Formula, Space group, Case, Functional, Remark, Result
(11-20)-oriented Hg2AsI surface, "R3m, rhombohedral", 9.0 Å thick, PBE+D3(BJ), doubtful: it includes the strain energy of another functional's geometry, surface formation energy 0.2 J m-2
TlBiSeTe, "R3m, rhombohedral", -, HSE06@PBE, -, theoretical bandgap energy 0.4 eV
TiVSi4, F222, "(110) surface, 8.1 Å film", PBE, -, WF 4.1 eV
Si3H, -, "sheet, with F for the outermost H", vdW-DF2, -, valence band maximum below the vacuum level 7.0 eV
SnBiSbTe4, R3m, -, LDA, doubtful: the gap is so narrow that the bands may be inverted, orientationally averaged effective hole mass (harmonic average) 0.074 m_0
W, "Im-3m, cubic", -, PBEsol, -, density of states N(E) averaged over approximately E_F ± 0.4 eV 0.483 states/eV per atom
FeSi-type RuSi, -, "point defect Va_Si (q = 0), Si-rich case, periodic cell with 32 atoms", SevenNet-l3i5 (machine-learned potential), -, formation energy E_f 2.3 eV
(11-20)-oriented Sb2InP3 surface, "P-6m2, hexagonal", 7.0 Å thick, PBE, -, surface formation energy 0.1 J m-2
Rb5CuSe3, "P31m, trigonal", "point defect Te_Se, substituted fraction x = 1/9", HSE06, -, theoretical largest gap near E_F 1.399 eV; theoretical E_LUMO − E_HOMO 1.399 eV
β-BeO, -, "point defect N_O, N doping level: 12.5%", PBE+D3, -, total spin moment per cell 1 Bohr magnetons; largest on-site spin moment 0.661 Bohr magnetons
cubic WO3, -, "point defect Va_O (q = 0), W-rich case, periodic cell with 32 atoms", PBE, -, formation energy E_f 0.5 eV
orthorhombic PtSi, Pnma, "neutral Si-on-Pt antisite, 32-atom cell", PBEsol, -, density of states N(E) averaged over approximately E_F ± 0.4 eV 0.285 states/eV per atom
(11-20)-oriented MgHgTe2 surface, "R3m, rhombohedral", 9.2 Å thick, PBEsol, -, electron affinity 4.1 eV
(11-20)-oriented In2Ga3As5 surface, "R3m, rhombohedral", 6.2 Å thick, PBEsol, -, electron affinity 4.7 eV
W3MoS8, P-6m2, "neutral S vacancy (site 1 of 4), 48-atom cell", PBE+D3(BJ), -, "avg. 1NN radial relaxation around the defect (+ outward, − inward) -0.046 Å; largest displacement magnitude among host-lattice atoms 0.051 Å"
Y3ICl2, -, sheet, MACE-MPA-0 (machine-learned potential), doubtful: the cell and its end members may not have kept one structure, enthalpy of mixing from the two-dimensional end members YCl and YI of the same structure type -7.747 meV per atom